DFT results

amorphous InGaZnO4 of low density (5.53 g/cm³), O atom (neighbours Zn at 2.05 Å (which has 4 O), In at 2.06 Å (5 O), In at 2.10 Å (4 O), Zn at 2.16 Å (5 O); 3.43 Å from the defect) at an O vacancy holding one H (charge 0; as H on metal; the missing O was bonded to 2 In and 1 Ga; nearest metals In at 1.9 Å, Ga at 2.0 Å, In at 2.2 Å, Zn at 3.9 Å and Zn at 3.9 Å) | HSE06 on r2SCAN geometries (remark: a learned potential made the glass; this form is never the stable one in HSE06) | net s spin on the atom (in its PAW sphere): 0.005 electrons | net p spin on the atom (in its PAW sphere): 0.053 electrons
In-Ga-Zn oxide (amorphous, 2:1:3 metal atomic ratio), O atom (neighbours Zn at 1.88 Å (which has 4 O), Zn at 1.93 Å (3 O), In at 2.13 Å (6 O); 2.49 Å from the defect) at interstitial H (charge 0; as H on metal; nearest metals Zn at 1.6 Å, Zn at 1.7 Å, Zn at 1.9 Å, Zn at 3.2 Å and Zn at 3.2 Å) | DFT-r2SCAN (remark: a learned potential made the glass; the structure isn't a minimum in HSE06; this form is never the stable one in HSE06) | net s spin on the atom (in its PAW sphere): 0.003 electrons | net p spin on the atom (in its PAW sphere): 0.085 electrons
In-Ga-Zn oxide (amorphous, 1:1:2 metal atomic ratio), In atom (neighbours O at 2.13, 2.13, 2.20, 2.21, 2.21 and 2.38 Å; nearest metal Zn at 2.94 Å; 4.74 Å from the defect) at an O vacancy (charge +1; the missing O was bonded to 1 Ga and 2 Zn; nearest metals Ga at 1.8 Å, Zn at 2.0 Å, Zn at 2.4 Å, Zn at 3.5 Å and Zn at 3.7 Å) | LAK on r2SCAN geometries (remark: a learned potential made the glass; this form is never the stable one in HSE06) | net s spin on the atom (in its PAW sphere): 0.003 electrons | net p spin on the atom (in its PAW sphere): 0.003 electrons | net d spin on the atom (in its PAW sphere): 0.001 electrons
amorphous In2O3, In atom (neighbours O at 2.07, 2.09, 2.17, 2.18 and 2.30 Å; nearest metal In at 3.14 Å; 5.12 Å from the defect) at an O vacancy holding one H (charge 0; as H on metal; the missing O was bonded to 3 In; nearest metals In at 1.6 Å, In at 2.1 Å, In at 2.4 Å, In at 3.1 Å and In at 3.8 Å) | LAK on r2SCAN geometries (remark: a learned potential made the glass; this form is never the stable one in HSE06) | net s spin on the atom (in its PAW sphere): 0.004 electrons | net p spin on the atom (in its PAW sphere): 0.002 electrons | net d spin on the atom (in its PAW sphere): 0.001 electrons